With r²SCAN, we obtain for YNbRu2 [Fm-3m] a states at the Fermi level per eV per atom of its element (Y 4d) of 0.058, a states at the Fermi level per eV per atom of its element (Nb 4d) of 0.18 and a states at the Fermi level per eV per atom of its element (Ru 4d) of 0.19. Calculations on LaIrSiN [P4/nmm] with r²SCAN yield a states at the Fermi level per eV per atom of its element (La 5d) of 0.36, a states at the Fermi level per eV per atom of its element (La 4f) of 0.071, a states at the Fermi level per eV per atom of its element (Ir 5d) of 0.24, a states at the Fermi level per eV per atom of its element (Si 3p) of 0.13 and a states at the Fermi level per eV per atom of its element (N 2p) of 0.12. Calculations on Sn3Se3S [Cmcm] with r²SCAN+rVV10 yield a states at the Fermi level per eV per atom of its element (Sn 5s) of 0.27, a states at the Fermi level per eV per atom of its element (Sn 5p) of 0.15, a states at the Fermi level per eV per atom of its element (Se 4p) of 0.41 and a states at the Fermi level per eV per atom of its element (S 3p) of 0.36. Calculations on Zr2Fe2Ni5 [C2/m] with r²SCAN yield a states at the Fermi level per eV per atom of its element (Zr 4d) of 0.63, a states at the Fermi level per eV per atom of its element (Fe 3d) of 0.53 and a states at the Fermi level per eV per atom of its element (Ni 3d) of 0.37. With r²SCAN, we obtain for Pt2ZnAl3 [Pmc2_1] a states at the Fermi level per eV per atom of its element (Pt 5d) of 0.10, a states at the Fermi level per eV per atom of its element (Zn 3d) of 0.005 and a states at the Fermi level per eV per atom of its element (Al 3p) of 0.16. With r²SCAN, we obtain for ordered Zr1.5Ti0.5Sb [Immm] a states at the Fermi level per eV per atom of its element (Zr 4d) of 0.50, a states at the Fermi level per eV per atom of its element (Ti 3d) of 0.38, a states at the Fermi level per eV per atom of its element (Sb 5s) of 0.005 and a states at the Fermi level per eV per atom of its element (Sb 5p) of 0.054. With r²SCAN, we obtain for LuCu2Si2 [I4/mmm] a states at the Fermi level per eV per atom of its element (Lu 5d) of 0.34, a states at the Fermi level per eV per atom of its element (Lu 4f) of 0.002, a states at the Fermi level per eV per atom of its element (Cu 3d) of 0.068 and a states at the Fermi level per eV per atom of its element (Si 3p) of 0.18. With r²SCAN+rVV10, we obtain for Ca2SnBi4 [I4/mmm] a states at the Fermi level per eV per atom of its element (Ca 3d) of 0.24, a states at the Fermi level per eV per atom of its element (Sn 5s) of 0.043, a states at the Fermi level per eV per atom of its element (Sn 5p) of 0.62, a states at the Fermi level per eV per atom of its element (Bi 6s) of 0.040 and a states at the Fermi level per eV per atom of its element (Bi 6p) of 0.43. With r²SCAN, we obtain for K3Tl3RuO8 [C2/m] a states at the Fermi level per eV per atom of its element (Tl 6s) of 0.072, a states at the Fermi level per eV per atom of its element (Tl 6p) of 0.014, a states at the Fermi level per eV per atom of its element (Ru 4d) of 0.82 and a states at the Fermi level per eV per atom of its element (O 2p) of 0.056. Calculations on Zr3Fe4Sn4 [Pnma] with r²SCAN yield a states at the Fermi level per eV per atom of its element (Zr 4d) of 0.59, a states at the Fermi level per eV per atom of its element (Fe 3d) of 0.61, a states at the Fermi level per eV per atom of its element (Sn 5s) of 0.013 and a states at the Fermi level per eV per atom of its element (Sn 5p) of 0.14. With r²SCAN, we obtain for CaLa12Ni6 [Im-3] a states at the Fermi level per eV per atom of its element (Ca 3d) of 0.86, a states at the Fermi level per eV per atom of its element (La 5d) of 1.44, a states at the Fermi level per eV per atom of its element (La 4f) of 0.13 and a states at the Fermi level per eV per atom of its element (Ni 3d) of 0.34. Calculations on Ag2Zn5Ga4 [C2/m] with r²SCAN yield a states at the Fermi level per eV per atom of its element (Ag 4d) of 0.053, a states at the Fermi level per eV per atom of its element (Zn 3d) of 0.008, a states at the Fermi level per eV per atom of its element (Ga 4s) of 0.11 and a states at the Fermi level per eV per atom of its element (Ga 4p) of 0.36. With r²SCAN, we obtain for ordered Ba2Mg0.5Zn0.5 [P4/mmm] a states at the Fermi level per eV per atom of its element (Ba 5d) of 1.00 and a states at the Fermi level per eV per atom of its element (Zn 3d) of 0.007. Calculations on CoNi5Ga6 [Immm] with r²SCAN yield a states at the Fermi level per eV per atom of its element (Co 3d) of 0.54, a states at the Fermi level per eV per atom of its element (Ni 3d) of 0.44, a states at the Fermi level per eV per atom of its element (Ga 4s) of 0.039 and a states at the Fermi level per eV per atom of its element (Ga 4p) of 0.19. With r²SCAN, we obtain for Sc4BiS2 [Cmcm] a states at the Fermi level per eV per atom of its element (Sc 3d) of 0.58, a states at the Fermi level per eV per atom of its element (Bi 6s) of 0.002, a states at the Fermi level per eV per atom of its element (Bi 6p) of 0.041 and a states at the Fermi level per eV per atom of its element (S 3p) of 0.027. With r²SCAN, we obtain for YNiSb2 [P4/nmm] a states at the Fermi level per eV per atom of its element (Y 4d) of 0.52, a states at the Fermi level per eV per atom of its element (Ni 3d) of 0.77, a states at the Fermi level per eV per atom of its element (Sb 5s) of 0.030 and a states at the Fermi level per eV per atom of its element (Sb 5p) of 0.37. Calculations on Hf3Ni8Cu [R3m] with r²SCAN yield a states at the Fermi level per eV per atom of its element (Hf 5d) of 0.60, a states at the Fermi level per eV per atom of its element (Ni 3d) of 0.64 and a states at the Fermi level per eV per atom of its element (Cu 3d) of 0.10. Calculations on Th7Ru3 [P6_3mc] with r²SCAN yield a states at the Fermi level per eV per atom of its element (Th 6d) of 0.79, a states at the Fermi level per eV per atom of its element (Th 5f) of 0.23 and a states at the Fermi level per eV per atom of its element (Ru 4d) of 0.30. Calculations on La2Pt4GaSb3 [P-4m2] with r²SCAN yield a states at the Fermi level per eV per atom of its element (Sb 5p) of 0.26. Calculations on Pd5Cu7 [C2/m] with r²SCAN yield a states at the Fermi level per eV per atom of its element (Pd 4d) of 0.31 and a states at the Fermi level per eV per atom of its element (Cu 3d) of 0.11. Calculations on Na2CeHfSe4 [P2/m] with r²SCAN+rVV10 yield a states at the Fermi level per eV per atom of its element (Ce 5d) of 0.57, a states at the Fermi level per eV per atom of its element (Ce 4f) of 0.65, a states at the Fermi level per eV per atom of its element (Hf 5d) of 1.55 and a states at the Fermi level per eV per atom of its element (Se 4p) of 0.079. Calculations on Zr2Fe [C2/m] with r²SCAN yield a states at the Fermi level per eV per atom of its element (Zr 4d) of 0.71 and a states at the Fermi level per eV per atom of its element (Fe 3d) of 0.57. Calculations on Ti5CoSn3 [P6_3/mcm] with r²SCAN yield a states at the Fermi level per eV per atom of its element (Ti 3d) of 1.11, a states at the Fermi level per eV per atom of its element (Co 3d) of 0.70, a states at the Fermi level per eV per atom of its element (Sn 5s) of 0.009 and a states at the Fermi level per eV per atom of its element (Sn 5p) of 0.12. Calculations on NaCrAsO [Pmma] with r²SCAN yield a states at the Fermi level per eV per atom of its element (Cr 3d) of 0.64, a states at the Fermi level per eV per atom of its element (As 4s) of 0.010, a states at the Fermi level per eV per atom of its element (As 4p) of 0.35 and a states at the Fermi level per eV per atom of its element (O 2p) of 0.21.